PBEsol run on ScMoFeRu3Ga2 (Cmme, No. 67) finished: bulk modulus = 217 GPa